DFT results

triclinic C₁₂H₁₄MgN₄O₁₀ in P1̄ by r²SCAN+rVV10 => minimum O–H interatomic distance 0.97 Å, minimum N–H interatomic distance 1.03 Å, minimum C–H interatomic distance 1.09 Å, minimum C–O interatomic distance 1.25 Å, minimum C–N interatomic distance 1.33 Å, minimum Mg–O interatomic distance 1.99 Å